Calculated properties

L11 PtPd
functional: GGA-PBEsol
calculated band gap: 0.00 eV